Calculations on BaScZn4 (P6/mmm) with r²SCAN yield a mean Bader basin volume (Ba) of 30.8 Å³, a mean Bader basin volume (Sc) of 12.0 Å³ and a mean Bader basin volume (Zn) of 22.7 Å³.

Calculations on C16H15BrCl3NO2 (#2) with r2SCAN+rVV10 yield a mean Bader basin volume (C) of 9.4 Å³, a mean Bader basin volume (H) of 6.0 Å³, a mean Bader basin volume (O) of 16.4 Å³, a mean Bader basin volume (N) of 14.2 Å³, a mean Bader basin volume (Br) of 36.5 Å³ and a mean Bader basin volume (Cl) of 30.2 Å³.

With r²SCAN, we obtain for Sc4Pt3Ga (#166) a mean Bader basin volume (Sc) of 10.5 Å³, a mean Bader basin volume (Pt) of 27.1 Å³ and a mean Bader basin volume (Ga) of 20.7 Å³.

With r2SCAN+rVV10, we obtain for C11H24N2O4 (P1) a mean Bader basin volume (C) of 7.6 Å³, a mean Bader basin volume (H) of 5.7 Å³, a mean Bader basin volume (O) of 15.8 Å³ and a mean Bader basin volume (N) of 11.9 Å³.

With r2SCAN+rVV10, we obtain for C7H9ClN4O4S (#2) a mean Bader basin volume (C) of 9.7 Å³, a mean Bader basin volume (H) of 4.3 Å³, a mean Bader basin volume (O) of 16.2 Å³, a mean Bader basin volume (N) of 13.3 Å³, a mean Bader basin volume (S) of 30.8 Å³ and a mean Bader basin volume (Cl) of 5.2 Å³.

Calculations on Pt3Cu5 (#65) with r²SCAN yield a mean Bader basin volume (Pt) of 17.2 Å³ and a mean Bader basin volume (Cu) of 10.6 Å³.

Calculations on RbLi2YBr6 (R3) with r2SCAN+rVV10 yield a mean Bader basin volume (Rb) of 28.2 Å³, a mean Bader basin volume (Li) of 4.1 Å³, a mean Bader basin volume (Y) of 15.2 Å³ and a mean Bader basin volume (Br) of 40.1 Å³.

With r²SCAN, we obtain for Sr2YIrO6 (Fm-3m) a mean Bader basin volume (Sr) of 17.5 Å³, a mean Bader basin volume (Y) of 11.4 Å³, a mean Bader basin volume (Ir) of 10.7 Å³ and a mean Bader basin volume (O) of 13.7 Å³.

With r²SCAN, we obtain for VCuAu2 (P4/mmm) a mean Bader basin volume (V) of 11.0 Å³, a mean Bader basin volume (Cu) of 11.2 Å³ and a mean Bader basin volume (Au) of 19.4 Å³.

Calculations on Ti3Ir2Ga (#123) with r²SCAN yield a mean Bader basin volume (Ti) of 10.0 Å³, a mean Bader basin volume (Ir) of 20.7 Å³ and a mean Bader basin volume (Ga) of 20.8 Å³.

With r²SCAN, we obtain for Ag5Au2Bi (#71) a mean Bader basin volume (Ag) of 17.8 Å³, a mean Bader basin volume (Au) of 20.3 Å³ and a mean Bader basin volume (Bi) of 24.0 Å³.

With r2SCAN+rVV10, we obtain for C5H17N2NaO11P2 (P-1) a mean Bader basin volume (Na) of 8.6 Å³, a mean Bader basin volume (C) of 8.6 Å³, a mean Bader basin volume (P) of 3.5 Å³, a mean Bader basin volume (O) of 17.6 Å³, a mean Bader basin volume (N) of 13.3 Å³ and a mean Bader basin volume (H) of 2.8 Å³.

With r2SCAN+rVV10, we obtain for Sr5SnTe6 (#12) a mean Bader basin volume (Sr) of 20.6 Å³, a mean Bader basin volume (Sn) of 26.8 Å³ and a mean Bader basin volume (Te) of 51.0 Å³.

With r²SCAN, we obtain for Sr3Au4Ga2 (#12) a mean Bader basin volume (Sr) of 19.2 Å³, a mean Bader basin volume (Au) of 31.2 Å³ and a mean Bader basin volume (Ga) of 19.7 Å³.

Calculations on CrNbSe4 (P-6m2) with r2SCAN+rVV10 yield a mean Bader basin volume (Cr) of 10.5 Å³, a mean Bader basin volume (Nb) of 13.7 Å³ and a mean Bader basin volume (Se) of 26.3 Å³.

Calculations on Rb3LaAc2S6 (#12) with r2SCAN+rVV10 yield a mean Bader basin volume (Rb) of 29.0 Å³, a mean Bader basin volume (La) of 21.9 Å³, a mean Bader basin volume (Ac) of 25.2 Å³ and a mean Bader basin volume (S) of 37.0 Å³.

Calculations on VFeCoNi (#47) with r²SCAN yield a mean Bader basin volume (V) of 9.4 Å³, a mean Bader basin volume (Fe) of 11.4 Å³, a mean Bader basin volume (Co) of 12.1 Å³ and a mean Bader basin volume (Ni) of 12.3 Å³.

Calculations on Li2Rh (#191) with r²SCAN yield a mean Bader basin volume (Li) of 3.5 Å³ and a mean Bader basin volume (Rh) of 32.8 Å³.

With r²SCAN, we obtain for cryolite-type Na3CuF6 (#14) a mean Bader basin volume (Na) of 8.1 Å³, a mean Bader basin volume (Cu) of 7.0 Å³ and a mean Bader basin volume (F) of 14.7 Å³.

With r²SCAN, we obtain for Hf3Mn2Fe (#123) a mean Bader basin volume (Hf) of 15.5 Å³, a mean Bader basin volume (Mn) of 17.9 Å³ and a mean Bader basin volume (Fe) of 17.3 Å³.

With r²SCAN, we obtain for Rb2MoO4 (#12) a mean Bader basin volume (Rb) of 26.1 Å³, a mean Bader basin volume (Mo) of 11.6 Å³ and a mean Bader basin volume (O) of 19.3 Å³.

Calculations on Rb2ReI4Br2 (C2/m) with r2SCAN+rVV10 yield a mean Bader basin volume (Rb) of 29.1 Å³, a mean Bader basin volume (Re) of 16.5 Å³, a mean Bader basin volume (I) of 45.9 Å³ and a mean Bader basin volume (Br) of 36.4 Å³.

Calculations on TiTa5Fe6 (Immm) with r²SCAN yield a mean Bader basin volume (Ti) of 9.8 Å³, a mean Bader basin volume (Ta) of 14.7 Å³ and a mean Bader basin volume (Fe) of 14.4 Å³.

With r²SCAN, we obtain for Cu13Ge3MoS16 (P-43n) a mean Bader basin volume (Cu) of 13.3 Å³, a mean Bader basin volume (Ge) of 13.2 Å³, a mean Bader basin volume (Mo) of 13.4 Å³ and a mean Bader basin volume (S) of 22.6 Å³.

Calculations on LuGeTe3 (P-31m) with r2SCAN+rVV10 yield a mean Bader basin volume (Lu) of 16.2 Å³, a mean Bader basin volume (Ge) of 19.5 Å³ and a mean Bader basin volume (Te) of 42.5 Å³.

With r²SCAN, we obtain for Cs2AuF6 (#12) a mean Bader basin volume (Cs) of 33.1 Å³, a mean Bader basin volume (Au) of 13.2 Å³ and a mean Bader basin volume (F) of 15.5 Å³.

With r²SCAN, we obtain for Hf5Ti (Imm2) a mean Bader basin volume (Hf) of 22.3 Å³ and a mean Bader basin volume (Ti) of 16.5 Å³.

Calculations on HfZrAuC (R3m) with r²SCAN yield a mean Bader basin volume (Hf) of 12.8 Å³, a mean Bader basin volume (Zr) of 14.2 Å³, a mean Bader basin volume (Au) of 25.8 Å³ and a mean Bader basin volume (C) of 14.1 Å³.

Calculations on Co6ZnGa5 (#65) with r²SCAN yield a mean Bader basin volume (Co) of 11.9 Å³, a mean Bader basin volume (Zn) of 10.8 Å³ and a mean Bader basin volume (Ga) of 11.5 Å³.

Calculations on Ca2RuSn3 (P63/mmc) with r²SCAN yield a mean Bader basin volume (Ca) of 14.8 Å³, a mean Bader basin volume (Ru) of 24.8 Å³ and a mean Bader basin volume (Sn) of 28.5 Å³.

With r2SCAN+rVV10, we obtain for Pb2HgO2Cl2 (C2/m) a mean Bader basin volume (Pb) of 23.1 Å³, a mean Bader basin volume (Hg) of 20.6 Å³, a mean Bader basin volume (O) of 13.3 Å³ and a mean Bader basin volume (Cl) of 28.6 Å³.

Calculations on Ti4SiPN2 (#187) with r²SCAN yield a mean Bader basin volume (Ti) of 8.9 Å³, a mean Bader basin volume (Si) of 20.7 Å³, a mean Bader basin volume (P) of 18.4 Å³ and a mean Bader basin volume (N) of 11.6 Å³.